First-principles data

Compound	Space group	Theory	Result
tetragonal Ni9Ge4B2	#121	DFT (r2SCAN)	interband ε2 (3 eV) 10; interband ε2 (5 eV) 10
tetragonal PdHf2	#139	DFT (r2SCAN)	interband ε2 (3 eV) 16; interband ε2 (5 eV) 12
rhombohedral Bi4SnLa8Te3	#166	r2SCAN+rVV10	interband ε2 (0.5 eV) 4.1; interband ε2 (0.75 eV) 2.8; interband ε2 (1 eV) 7.5; interband ε2 (1.25 eV) 6.7; interband ε2 (1.5 eV) 6.8; interband ε2 (2 eV) 8.7
YFe3Co2	P6/mmm	DFT (r2SCAN)	interband ε2 (3 eV) 16; interband ε2 (5 eV) 6.9
HfCo2Ga3	P6/mmm	DFT (r2SCAN)	interband ε2 (0.5 eV) 51; interband ε2 (0.75 eV) 36; interband ε2 (1 eV) 30; interband ε2 (1.25 eV) 30; interband ε2 (1.5 eV) 28; interband ε2 (2 eV) 17
tetragonal Ga8IrZr2	#123	DFT (r2SCAN)	interband ε2 (0.5 eV) 59; interband ε2 (0.75 eV) 47; interband ε2 (1 eV) 39; interband ε2 (1.25 eV) 35; interband ε2 (1.5 eV) 24; interband ε2 (2 eV) 20
monoclinic Ru2Sr2P2N	#12	DFT (r2SCAN)	interband ε2 (0.5 eV) 30; interband ε2 (0.75 eV) 25; interband ε2 (1 eV) 21; interband ε2 (1.25 eV) 19; interband ε2 (1.5 eV) 16; interband ε2 (2 eV) 13
Sr2AgIn2	Amm2	DFT (r2SCAN)	interband ε2 (0.5 eV) 53; interband ε2 (0.75 eV) 33; interband ε2 (1 eV) 34; interband ε2 (1.25 eV) 23; interband ε2 (1.5 eV) 11; interband ε2 (2 eV) 8.6
orthorhombic Au5LaGe2	#71	DFT (r2SCAN)	interband ε2 (0.5 eV) 48; interband ε2 (0.75 eV) 38; interband ε2 (1 eV) 29; interband ε2 (1.25 eV) 23; interband ε2 (1.5 eV) 21; interband ε2 (2 eV) 19
tetragonal BiAuPd	#107	DFT (r2SCAN)	interband ε2 (3 eV) 14; interband ε2 (5 eV) 6.7
monoclinic SnAu6AgBa2	#12	DFT (r2SCAN)	interband ε2 (0.5 eV) 69; interband ε2 (0.75 eV) 45; interband ε2 (1 eV) 35; interband ε2 (1.25 eV) 30; interband ε2 (1.5 eV) 26; interband ε2 (2 eV) 15
rhombohedral ZnAmPO	#166	DFT (r2SCAN)	interband ε2 (0.5 eV) 26; interband ε2 (0.75 eV) 15; interband ε2 (1 eV) 9.8; interband ε2 (1.25 eV) 4.4; interband ε2 (1.5 eV) 2.0; interband ε2 (2 eV) 2.4
tetragonal IrNi2Sc	#123	DFT (r2SCAN)	interband ε2 (0.5 eV) 38; interband ε2 (0.75 eV) 37; interband ε2 (1 eV) 39; interband ε2 (1.25 eV) 42; interband ε2 (1.5 eV) 29; interband ε2 (2 eV) 28
tetragonal RhRuY2	#123	DFT (r2SCAN)	interband ε2 (0.5 eV) 58; interband ε2 (0.75 eV) 35; interband ε2 (1 eV) 19; interband ε2 (1.25 eV) 18; interband ε2 (1.5 eV) 15; interband ε2 (2 eV) 11
orthorhombic Ni3La2Si6	#65	DFT (r2SCAN)	interband ε2 (3 eV) 14; interband ε2 (5 eV) 13
tetragonal Ir5Mg2B2P	#127	DFT (r2SCAN)	interband ε2 (3 eV) 16; interband ε2 (5 eV) 9.3
orthorhombic IrCa2Sr	#63	DFT (r2SCAN)	interband ε2 (3 eV) 7.9; interband ε2 (5 eV) 2.9
tetragonal In5Ir4Ni	#123	DFT (r2SCAN)	interband ε2 (0.5 eV) 52; interband ε2 (0.75 eV) 32; interband ε2 (1 eV) 18; interband ε2 (1.25 eV) 18; interband ε2 (1.5 eV) 15; interband ε2 (2 eV) 12
hexagonal Co21Nd5B4	#191	DFT (r2SCAN)	interband ε2 (3 eV) 15; interband ε2 (5 eV) 7.0
hexagonal BaC8	#191	DFT (r2SCAN)	interband ε2 (0.5 eV) 55; interband ε2 (0.75 eV) 12; interband ε2 (1 eV) 7.1; interband ε2 (1.25 eV) 4.0; interband ε2 (1.5 eV) 5.4; interband ε2 (2 eV) 2.5
tetragonal In4Pd2Rh	#139	DFT (r2SCAN)	interband ε2 (3 eV) 11; interband ε2 (5 eV) 7.3
cubic AuPd4Y	#216	DFT (r2SCAN)	interband ε2 (3 eV) 10; interband ε2 (5 eV) 9.3
ZrNbAs	Pnma	DFT (r2SCAN)	interband ε2 (0.5 eV) 62; interband ε2 (0.75 eV) 43; interband ε2 (1 eV) 33; interband ε2 (1.25 eV) 26; interband ε2 (1.5 eV) 25; interband ε2 (2 eV) 23
tetragonal Bi2GaLa	#123	r2SCAN+rVV10	interband ε2 (3 eV) 14; interband ε2 (5 eV) 6.6
cubic Al16Pt7Ti6	#225	DFT (r2SCAN)	interband ε2 (3 eV) 14; interband ε2 (5 eV) 9.3
orthorhombic GaPtPr	#62	DFT (r2SCAN)	interband ε2 (0.5 eV) 93; interband ε2 (0.75 eV) 65; interband ε2 (1 eV) 48; interband ε2 (1.25 eV) 32; interband ε2 (1.5 eV) 18; interband ε2 (2 eV) 13
Nb12In3Ga	Pmmm	DFT (r2SCAN)	interband ε2 (0.5 eV) 123; interband ε2 (0.75 eV) 57; interband ε2 (1 eV) 25; interband ε2 (1.25 eV) 30; interband ε2 (1.5 eV) 31; interband ε2 (2 eV) 26
VFeNiPt	I-4m2	DFT (r2SCAN)	interband ε2 (3 eV) 23; interband ε2 (5 eV) 7.2
SrLaCu2Sb2	P-3m1	r2SCAN+rVV10	interband ε2 (3 eV) 9.8; interband ε2 (5 eV) 7.7
hexagonal AlZr6P2	#189	DFT (r2SCAN)	interband ε2 (3 eV) 14; interband ε2 (5 eV) 9.6
tetragonal In4AgPd3Sr2	#115	DFT (r2SCAN)	interband ε2 (0.5 eV) 66; interband ε2 (0.75 eV) 49; interband ε2 (1 eV) 35; interband ε2 (1.25 eV) 27; interband ε2 (1.5 eV) 17; interband ε2 (2 eV) 11
triclinic Sn2Ga2Ag5	#2	DFT (r2SCAN)	interband ε2 (0.5 eV) 90; interband ε2 (0.75 eV) 72; interband ε2 (1 eV) 49; interband ε2 (1.25 eV) 39; interband ε2 (1.5 eV) 34; interband ε2 (2 eV) 26